First-principles data

PBEsol+SOC gives BeMn3O6 (beryllium manganese oxide) in R3, No. 146 a magnetic moment of 0.10 μB/atom.
DFT-LDA predicts that FMnTe in P3m1, No. 156 (remark: not the ground state) has a magnetic moment of 1.44 μB/atom.
optPBE-vdW gives BaIrF6 (barium hexafluoroiridate(IV)) in R-3m, No. 166 a magnetic moment of 0.12 μB/atom.
r2SCAN+rVV10 gives hexagonal GeMn3 in P63/mmc, No. 194 (under biaxial strain of +2.4% in the (11-20) plane) a magnetic moment of 2.71 μB/atom. When unstrained GeMn3 (D0_22, I4/mmm) is measured, the saturation moment per atom is 0.23 μB (298 K, composition Mn3.4Ge).
PBEsol+SOC gives defect chalcopyrite manganese selenogallate (under biaxial strain of -3.6% in the (001) plane) a magnetic moment of 0.71 μB/atom.
DFT-LDA predicts that intermetallic Ni3Zn in Pm-3m, No. 221 has a magnetic moment of 0.29 μB/atom.
HSE06 hybrid DFT gives AlB2-type manganese diboride (+0.75% axial strain in the [1-100] direction) a magnetic moment of 0.00 μB/atom. When unstrained MnB2 (AlB2 type, P6/mmm) is measured, the saturation moment per atom is 0.0633 μB.
DFT (PBEsol) predicts that Bi2IO4Tm in P4/mmm, No. 123 has a magnetic moment of 0.25 μB/atom.
DFT (PBEsol) gives double perovskite Ba2ErO6Sb a magnetic moment of 0.30 μB/atom.
DFT (PBEsol) predicts that intermetallic ScCuNiSn in F-43m, No. 216 (in the ScPtNiSn lattice) has a magnetic moment of 0.00 μB/atom.
DFT-LDA predicts that VPtS3Se in P3m1 has a magnetic moment of 0.15 μB/atom.
PBEsol+SOC predicts that tetragonal rutile vanadium(IV) oxide has a magnetic moment of 0.33 μB/atom.
DFT (PBEsol) gives TbOs2Si2 (terbium osmium silicide) in I4/mmm, No. 139 a magnetic moment of 0.00 μB/atom.
PBEsol+SOC gives Mg3Mn2HgS6 in P3m1 (remark: not the ground state) a magnetic moment of 0.83 μB/atom.
DFT-LDA gives TiCoIrAl in Pmmm (on the lattice of TiCoNiAl) a magnetic moment of 0.00 μB/atom.
DFT (PBEsol) gives Mn3MoCo4 in I4/mmm (remark: doubtful) a magnetic moment of 0.17 μB/atom.
HSE06 hybrid DFT predicts that MnPd2Pb in Fm-3m (-1.2% biaxial strain in the (001) plane) has a magnetic moment of 1.16 μB/atom.
DFT (PBEsol) gives FeNbF6 (iron niobium fluoride) in Fm-3m, No. 225 (under biaxial strain of +0.5% in the (001) plane) a magnetic moment of 0.38 μB/atom.
r2SCAN+D3(BJ) predicts that C5Hf3NV3 in P4/mmm, No. 123 (remark: doubtful) has a magnetic moment of 0.18 μB/atom.
DFT (PBEsol) gives Cl2F2KV in P4/mmm, No. 123 a magnetic moment of 0.33 μB/atom.
TM gives intermetallic MnFe2Al3 in P4/mmm, No. 123 a magnetic moment of 0.52 μB/atom.
DFT-LDA predicts that intermetallic Mn5Ga in Cmmm, No. 65 has a magnetic moment of 0.55 μB/atom.
DFT (PBEsol) gives Gd2Si2O7 in C2/m (+1.5% biaxial strain in the (100) plane) a magnetic moment of 1.27 μB/atom.
HSE06 hybrid DFT predicts that La6IrO12 (lanthanum iridium oxide) in R-3, No. 148 (+2.4% strain along [0001], no Poisson relaxation) has a magnetic moment of 0.16 μB/atom.
DFT-LDA predicts that Hf2ZrVN4 in Pmmm has a magnetic moment of 0.09 μB/atom.
r2SCAN meta-GGA predicts that Fe3AlGe2 (iron aluminum germanide) in Cmmm, No. 65 has a magnetic moment of 0.99 μB/atom.
DFT (PBEsol) predicts that intermetallic Zr2VRe in R-3m, No. 166 has a magnetic moment of 0.00 μB/atom.
HSEsol predicts that ZrScFePd in I4/mmm has a magnetic moment of 0.43 μB/atom.
SCAN+rVV10 predicts that intermetallic TiAg3 in P63/mmc, No. 194 has a magnetic moment of 0.40 μB/atom.
optB88-vdW predicts that VMoSSe3 in P3m1 has a magnetic moment of 0.15 μB/atom.
r2SCAN meta-GGA gives ZrTiPbO2 in Cmcm a magnetic moment of 0.24 μB/atom.
DFT (PBEsol) gives Sr2RuZnO6 (strontium ruthenium zinc oxide) in C2/m, No. 12 a magnetic moment of 0.20 μB/atom.